DFT results

A (11-20) slab of Hf4AuGaN2 (space group P-6m2, no. 187) (8.0 Å film) was studied in vdW-DF2 (remark: doubtful: it includes the strain energy of another functional's geometry), where its surface energy equals 1.55 J/m2.